At the PBEsol level, trigonal Te2MoO9 (space group P-3m1) (pressure: 9 GPa) shows an electron band mass of 0.27 m0.